Calculations on ZrHfSi2O8 [I-4] (uniaxial strain ε = +2% along [001]) with PBEsol yield an a of 4.706 Å, a unit cell dimension c of 10.64 Å, a mass per unit volume of 6.396 g cm⁻³, a ⟨dNN⟩ of 1.736 Å, a shortest Si–neighbor distance in the first coordination shell of 1.659 Å and a maximum first-shell Si–neighbour separation r_max of 1.659 Å.